{"formula": "Ta2NbP3", "sg": "P-62m, #189", "case": "(10-10)-oriented surface, 4.9 Å film", "xc": "r²SCAN", "electronic DOS in a window of about ±0.2 eV centered on the Fermi energy [states/eV per atom]": 0.759}
{"formula": "Al2Cu", "sg": "P-3m1, #164", "case": "(11-20)-oriented surface, 4.3 Å film", "xc": "r²SCAN", "remark": "doubtful", "electronic DOS in a window of about ±0.2 eV centered on the Fermi energy [states/eV per atom]": 0.324}
{"formula": "NbNiAl2", "sg": "I-4m2, #119", "case": "(1 0 0)-oriented surface, 7.6 Å film", "xc": "GGA-PBE", "electronic DOS in a window of about ±0.2 eV centered on the Fermi energy [states/eV per atom]": 0.907}
{"formula": "Cu3Sn", "case": "(0001) thin film, about 9 Å thick, with Au for the outermost Sn", "xc": "LDA", "remark": "doubtful", "electronic DOS in a window of about ±0.2 eV centered on the Fermi energy [states/eV per atom]": 0.272}
{"formula": "CoWP", "sg": "Pnma, #62", "case": "(0 0 1)-oriented surface, 10.1 Å film", "xc": "GGA-PBE", "electronic DOS in a window of about ±0.2 eV centered on the Fermi energy [states/eV per atom]": 0.638}
{"formula": "hcp Al", "sg": "P6_3/mmc, #194", "xc": "r²SCAN", "electronic DOS in a window of about ±0.2 eV centered on the Fermi energy [states/eV per atom]": 0.381, "Fermi velocity averaged over the Fermi surface [10⁵ m/s]": 15.34}
{"formula": "MoAlB MAB phase", "case": "(0 0 1)-oriented surface, 6.2 Å film", "xc": "LDA", "electronic DOS in a window of about ±0.2 eV centered on the Fermi energy [states/eV per atom]": 0.697}
{"formula": "NiO", "sg": "Fm-3m, #225", "case": "(0 0 1)-oriented surface, 8.2 Å film", "xc": "PBEsol+U", "remark": "doubtful", "electronic DOS in a window of about ±0.2 eV centered on the Fermi energy [states/eV per atom]": 0.613}
{"formula": "B27 TiSi", "case": "(1 0 0)-oriented surface, 6.5 Å film", "xc": "GGA-PBE", "remark": "doubtful", "electronic DOS in a window of about ±0.2 eV centered on the Fermi energy [states/eV per atom]": 0.582}
{"formula": "Si2CGe", "sg": "P3m1, #156", "case": "(11-20)-oriented surface, 8.5 Å film", "xc": "GGA-PBEsol", "electronic DOS in a window of about ±0.2 eV centered on the Fermi energy [states/eV per atom]": 0.180}
{"formula": "LiYGa4", "sg": "P-6m2, #187", "xc": "GGA-PBEsol", "electronic DOS in a window of about ±0.2 eV centered on the Fermi energy [states/eV per atom]": 0.101}
{"formula": "Ca2N", "sg": "R-3m, #166", "xc": "r²SCAN+D3(BJ)", "electronic DOS in a window of about ±0.2 eV centered on the Fermi energy [states/eV per atom]": 0.267, "Fermi velocity averaged over the Fermi surface [10⁵ m/s]": 5.171}
{"formula": "CrB-type ScSi", "sg": "Cmcm", "case": "(001) surface, 10.9 Å film", "xc": "GGA-PBE", "electronic DOS in a window of about ±0.2 eV centered on the Fermi energy [states/eV per atom]": 0.541}
{"formula": "fcc Sc", "case": "(1 1 1)-oriented surface, 5.4 Å film", "xc": "SCAN", "electronic DOS in a window of about ±0.2 eV centered on the Fermi energy [states/eV per atom]": 2.645}
{"formula": "CoFe", "sg": "Imma", "case": "(001) surface, 12.1 Å film", "xc": "GGA-PBE", "electronic DOS in a window of about ±0.2 eV centered on the Fermi energy [states/eV per atom]": 0.760, "DOS spin polarization near EF [%]": -58.05, "highest spin magnetic moment among all atomic sites [Bohr magnetons]": 2.884}
{"formula": "hcp Y", "case": "(10-10)-oriented surface, 18.7 Å film", "xc": "rVV10", "electronic DOS in a window of about ±0.2 eV centered on the Fermi energy [states/eV per atom]": 1.971}